Calculations on the Ba3In(001) surface (space group Pnma, no. 62) with DFT-r2SCAN yield an electron work function of 2.11 eV.